First-principles data

Compound	System	Method	Remark	¹⁷O QCC (C_Q) [MHz]
InGaZnO4 (amorphous, quench rate = 270 K/ps)	O atom (bonded to 3 In and 1 Zn; to 4 In and 1 Zn without the defect; 3.03 Å from the defect) at an O vacancy holding one H (charge -1; as H on metal; the missing O was bonded to 1 In and 3 Zn; nearest metals In at 1.6 Å, In at 1.8 Å, Zn at 2.0 Å, Zn at 3.6 Å and In at 3.9 Å)	LAK on r²SCAN geometries	such values missed their lab check; a learned potential made the glass; metals trap two of the electrons, and in HSE06 such forms are almost never as stable as charge +1; includes a lasting rearrangement of the glass	3.68